WS2, sheet / LDA / ⟨d_NN⟩: 2.386 angstrom / out-of-plane distance between the outermost atoms: 3.121 angstrom / lattice parameter a: 3.125 angstrom / mean distance d_avg of the 3 nearest atoms from the S site: 2.386 angstrom